Calculated properties

splitting of adsorbed CN into carbon and nitrogen adatoms on the (0001) surface of ruthenium precovered with 3.9 CN per square nanometer, 1.02 nm² of surface per periodic cell by RPBE//rev-vdW-DF2 (remark: not checked against measurements) -> Δ_rE for separately adsorbed species -0.31 eV
a-SiO2 (4.1 OH/nm²), reaction [C2F3O2]* + HfCl4 → Cl* + [C2F3O2]HfCl3 at a full inhibitor layer of CF3COOH (bound by CF3COOH + OH* → C2O2F3* + H2O; 3.4 per nm²), cell footprint 1.45 nm² by HSE06-D3(BJ)//r2SCAN+rVV10 (remark: not checked against measurements; one patch of a glass that a learned potential made; the slab has a lower form) -> E(adsorbed products) − E(separated reactants) -0.34 eV, overall energy change of reaction from isolated reactants to isolated products 0.20 eV
reaction Mo(OH)Cl3* + H* → MoCl3* + H2O* on the Mo(110) surface by optB88-vdW//rev-vdW-DF2 (remark: this method puts whole depositions too far uphill) -> Δ_rE for separately adsorbed species 1.87 eV
reaction H2O* + Cl* → HCl* + OH* on the Cu(111) surface by optB88-vdW//rev-vdW-DF2 (remark: not checked against measurements) -> Δ_rE for separately adsorbed species 1.10 eV
PF* → F* + P* on Ir(111) by rev-vdW-DF2 (remark: not checked against measurements) -> Δ_rE for separately adsorbed species 0.58 eV
elementary step SiCl2CH2CHCH2* → CH2CHCH2* + SiCl2* on NiSi(111) with mixed Ni/Si termination by RPBE//rev-vdW-DF2 (remark: not checked against measurements) -> Δ_rE for separately adsorbed species -0.52 eV
Co (0001), bare, reaction Ru(tmm)(CO)3 → C7H5O3Ru* + H* (by C-H scission; Ru(tmm)(CO)3 = tricarbonyl(trimethylenemethane)ruthenium) at a full inhibitor layer of 3-hexyne (bound by hexyne → C6H9* + ½ H2; 3.4 per nm²), less one molecule per cell,, cell footprint 1.47 nm² by optB88-vdW//r2SCAN+rVV10 (remark: not checked against measurements; the reference layer relaxed to a lower form) -> E(adsorbed products) − E(separated reactants) -0.39 eV
reaction TiF* + H* → Ti* + HF* on Si-terminated C49-TiSi2(021) (axes a < c < b) by RPBE//rev-vdW-DF2 (remark: this method puts whole depositions too far uphill) -> Δ_rE for separately adsorbed species 2.27 eV
amorphous SiOCN with 11 at.% H (Si40O40N18C10H14 model), reaction Si-N + HCl → Si-Cl + H-N of one molecule with one Si-N bond, search over bonds of this kind, lowest result by PBE0-D3(BJ) on r2SCAN+rVV10 geometries (remark: the same calculation in r2SCAN+rVV10 missed its lab check on reaction energies; the glass is a bond-switching model) -> ΔE_rxn (vs. free molecule + empty glass, negative = favourable) -1.12 eV
a-HfO2 (6.7 OH/nm²), reaction [CH3S]* + HfCp(NMe2)3 → NMe2* + [CH3S]Hf(C5H5)(NMe2)2 (HfCp(NMe2)3 = (cyclopentadienyl)tris(dimethylamido)hafnium) at a full inhibitor layer of methanethiol (bound by MeSH + OH* → CH3S* + H2O; 3.3 per nm²), cell footprint 1.19 nm² by HSE06-D3(BJ)//r2SCAN+rVV10 (remark: not checked against measurements; one patch of a glass that a learned potential made) -> E(adsorbed products) − E(separated reactants) -1.13 eV, overall energy change of reaction from isolated reactants to isolated products -0.06 eV
bare (100) face of TiN, reaction Ru(dmbd)(CO)3 → Ru(dmbd)(CO)2* + CO* (Ru(dmbd)(CO)3 = tricarbonyl(2,3-dimethylbutadiene)ruthenium) at a full inhibitor layer of ethanol (bound by EtOH → C2H5O* + ½ H2; 6.7 per nm²), cell footprint 1.78 nm² by r2SCAN+rVV10 (remark: not checked against measurements) -> E(adsorbed products) − E(separated reactants) 0.84 eV
W (110), bare, reaction [C5H4N]* + HfI4 → I* + [C5H4N]HfI3* at a full inhibitor layer of pyridine (bound by pyridine → C5H4N* + ½ H2; 4.7 per nm²), less one molecule per cell,, cell footprint 1.48 nm² by rev-vdW-DF2//r2SCAN+rVV10 (remark: not checked against measurements) -> E(adsorbed products) − E(separated reactants) -1.25 eV
SiH2F* dissociation to SiH2* and F* on Mo/Si-terminated t-MoSi2(110) by optB88-vdW//rev-vdW-DF2 (remark: not checked against measurements) -> Δ_rE for separately adsorbed species 0.15 eV